Simulation summary

Crystal & Case & Theory & Remark & Squared thickness-mode coupling factor k_t² [%] \\
\hline
wurtzite GaN co-doped with Zn (16.7% of cation sites) and Ge (16.7% of cation sites) & 0 GPa, Ga₃₂Zn₈Ge₈N₄₈ quasirandom supercell, single configuration & PBEsol & not checked against measurements & 1.2 \\
wurtzite AlN with Gd on 16.7% of the cation sites & stress-free, one quasi-random Al40Gd8N48 cell & HSE06 & the same calculation in r2SCAN+rVV10 missed its lab check & 7.9 \\
wurtzite Al0.75Sc0.25N with P on 8.33% of the anion sites & stress-free, one quasi-random Al36Sc12P4N44 cell & PBEsol & the same calculation in r2SCAN+rVV10 missed its lab check & 15.4 \\
wz-AlN with a cation-site Y concentration of 50% & 0 GPa, Al₂₄Y₂₄N₄₈ quasirandom supercell, single configuration & HSE06 & the same calculation in r2SCAN+rVV10 missed its lab check & 22.1 \\
wurtzite GaN with Zn on 25% of the cation sites and Hf on 25% of the cation sites & stress-free, one quasi-random Ga24Zn12Hf12N48 cell & r2SCAN & not checked against measurements & 15.5 \\
wz-ZnO with a cation-site Be concentration of 25% & (0001) thin film under -1% biaxial strain, one quasirandom Zn₃₆Be₁₂O₄₈ supercell & LDA & not checked against measurements & 4.0 \\
wurtzite GaN co-doped with Zn (25% of cation sites) and Si (25% of cation sites) & 0 GPa, Ga₂₄Zn₁₂Si₁₂N₄₈ quasirandom supercell, single configuration & r²SCAN+rVV10 & not checked against measurements & 1.6 \\
wurtzite GaN co-doped with Ca (16.7% of cation sites) and Sn (16.7% of cation sites) & 0 GPa, Ga₃₂Ca₈Sn₈N₄₈ quasirandom supercell, single configuration & HSE06 & not checked against measurements & 3.6 \\
wz-AlN with a cation-site Sc concentration of 41.7% & (0001) thin film under -2% biaxial strain, one quasirandom Al₂₈Sc₂₀N₄₈ supercell & LDA & the same calculation in r2SCAN+rVV10 missed its lab check & 20.5 \\
wurtzite Zn₀.₆₇Mg₀.₃₃O with Li on 4.17% of the cation sites and compensating vacancies on 2.08% of the O sites & 0 GPa, Zn₃₀Mg₁₆Li₂O₄₇ quasirandom supercell, single configuration & HSE06 & not checked against measurements & 12.4 \\
wurtzite GaN co-doped with Zn (8.33% of cation sites) and Si (8.33% of cation sites) & 0 GPa, Ga₄₀Zn₄Si₄N₄₈ quasirandom supercell, single configuration & PBEsol & not checked against measurements & 1.3 \\
wz-Al₀.₈₃Sc₀.₁₇N with a cation-site In concentration of 2.08% & 0 GPa, Al₃₉Sc₈InN₄₈ quasirandom supercell, single configuration & HSE06 & the same calculation in r2SCAN+rVV10 missed its lab check & 11.8 \\
wurtzite AlN with P on 4.17% of the anion sites & stress-free, Al48P2N46 cell & r²SCAN+rVV10 & this method missed its lab check & 6.6 \\
wz-Al₀.₇₅Sc₀.₂₅N with a cation-site B concentration of 2.08% & 0 GPa, Al₃₅Sc₁₂BN₄₈ quasirandom supercell, single configuration & r²SCAN+rVV10 & this method missed its lab check & 16.2 \\
anion-substituted WZ Al₀.₇₅Sc₀.₂₅N ([As] = 4.17% of anions) & 0 GPa, Al₃₆Sc₁₂N₄₆As₂ quasirandom supercell, single configuration & HSE06 & the same calculation in r2SCAN+rVV10 missed its lab check & 11.9 \\
wz-Al₀.₇₅Sc₀.₂₅N with a cation-site La concentration of 8.33% & (0001) thin film under +2% biaxial strain, one quasirandom Al₃₂Sc₁₂La₄N₄₈ supercell & r²SCAN+rVV10 & this method missed its lab check & 21.2 \\
wurtzite AlN co-doped with Mg (16.7% of cation sites) and Hf (16.7% of cation sites) & (0001) thin film under 0% biaxial strain, one quasirandom Al₃₂Mg₈Hf₈N₄₈ supercell & r2SCAN & the same calculation in r2SCAN+rVV10 missed its lab check & 17.4 \\
wz-AlN with a cation-site B concentration of 8.33% & (0001) thin film under -2% biaxial strain, one quasirandom Al₄₄B₄N₄₈ supercell & r2SCAN & the same calculation in r2SCAN+rVV10 missed its lab check & 2.0 \\
wurtzite Al₀.₆₇Sc₀.₃₃N with Zn on 12.5% of the cation sites and compensating vacancies on 4.17% of the N sites & 0 GPa, Al₂₆Sc₁₆Zn₆N₄₆ quasirandom supercell, single configuration & HSE06 & the same calculation in r2SCAN+rVV10 missed its lab check & 21.4 \\
wurtzite-structure Al₀.₇₅Sc₀.₂₅N with 18.8% cation-site occupancy by titanium and 6.25% charge-compensating metal-site vacancies & 0 GPa, Al₂₄Sc₁₂Ti₉N₄₈ quasirandom supercell, single configuration & HSE06 & the same calculation in r2SCAN+rVV10 missed its lab check & 34.0 \\
wurtzite GaN co-doped with Sr (12.5% of cation sites) and Hf (12.5% of cation sites) & 0 GPa, Ga₃₆Sr₆Hf₆N₄₈ quasirandom supercell, single configuration & r2SCAN & not checked against measurements & 2.5 \\
wurtzite-structure AlN with 6.25% cation-site occupancy by zirconium and 2.08% charge-compensating metal-site vacancies & (0001) thin film under 0% biaxial strain, one quasirandom Al₄₄Zr₃N₄₈ supercell & r²SCAN+rVV10 & this method missed its lab check & 11.7 \\
wurtzite AlN with B on 8.33% of the cation sites and Lu on 8.33% of the cation sites & stress-free, one quasi-random Al40B4Lu4N48 cell & HSE06 & the same calculation in r2SCAN+rVV10 missed its lab check & 7.7 \\
wz-Al₀.₇₅Sc₀.₂₅N with a cation-site Y concentration of 8.33% & (0001) thin film under +3% biaxial strain, one quasirandom Al₃₂Sc₁₂Y₄N₄₈ supercell & r²SCAN+rVV10 & this method missed its lab check & 30.7 \\
wurtzite AlN co-doped with Mg (16.7% of cation sites) and Hf (16.7% of cation sites) & 0 GPa, Al₃₂Mg₈Hf₈N₄₈ quasirandom supercell, single configuration & PBEsol & the same calculation in r2SCAN+rVV10 missed its lab check & 20.2 \\
wurtzite Al0.83Sc0.17N with Ga on 33.3% of the cation sites & stress-free, one quasi-random Al24Ga16Sc8N48 cell & r²SCAN+rVV10 & this method missed its lab check & 7.6 \\
wurtzite AlN co-doped with Mg (4.17% of cation sites) and Si (4.17% of cation sites) & 0 GPa, Al₄₄Mg₂Si₂N₄₈ quasirandom supercell, single configuration & HSE06 & the same calculation in r2SCAN+rVV10 missed its lab check & 7.0 \\
wz-AlN with a cation-site Sc concentration of 33.3% & 0 GPa, Al₃₂Sc₁₆N₄₈ quasirandom supercell, single configuration & LDA & the same calculation in r2SCAN+rVV10 missed its lab check & 26.4 \\
wurtzite GaN co-doped with Mg (16.7% of cation sites) and Zr (16.7% of cation sites) & (0001) thin film under -2% biaxial strain, one quasirandom Ga₃₂Mg₈Zr₈N₄₈ supercell & r²SCAN+rVV10 & not checked against measurements & 4.7 \\
wurtzite Al0.75Sc0.25N with Zn on 2.08% of the cation sites and Hf on 2.08% of the cation sites & stress-free, one quasi-random Al34Sc12HfZnN48 cell & r²SCAN+rVV10 & this method missed its lab check & 15.7 \\
wurtzite-structure Al₀.₇₅Sc₀.₂₅N with 6.25% cation-site occupancy by zirconium and 2.08% charge-compensating metal-site vacancies & (0001) thin film under +1% biaxial strain, one quasirandom Al₃₂Sc₁₂Zr₃N₄₈ supercell & r2SCAN & the same calculation in r2SCAN+rVV10 missed its lab check & 22.3 \\
anion-substituted WZ AlN ([P] = 8.33% of anions) & fully relaxed Al₄₈P₄N₄₄ supercell & r²SCAN+rVV10 & this method missed its lab check & 6.5 \\